{"formula": "amorphous InGaZnO4", "case": "O atom (bonded to 1 In and 3 Zn; 3.73 Å from the defect) at interstitial H (charge -1; as a hydroxyl; nearest metals Zn at 2.3 Å, In at 2.4 Å, Zn at 2.4 Å, Zn at 2.5 Å and Zn at 2.8 Å)", "xc": "HSE06 on r²SCAN geometries", "remark": "such values missed their lab check; a learned potential made the glass; it may ionize in a larger cell; metals trap two of the electrons, and in HSE06 such forms are almost never as stable as charge +1; includes a lasting rearrangement of the glass", "nuclear quadrupole coupling constant C_Q of ¹⁷O [MHz]": 2.48}